Calculated properties

With DFT (PBEsol), we obtain for a 6-atom Sb cluster on α-cristobalite SiO2(101) with 2.4 OSiMe3 and 2.4 OH per nm² (lowest form found, unreacted with the surface) (remark: the same calculation in r2SCAN+rVV10 missed its lab check; may include a change of the surface itself) a cohesive energy per atom of the adsorbed cluster, including its bonding to the surface, vs. free atoms (positive = bound) of 2.60 eV, an energy cost of dividing into two surface-bound clusters with 4 and 2 atoms of 1.42 eV and an energy cost of dividing into two surface-bound clusters with 3 and 3 atoms of 3.13 eV.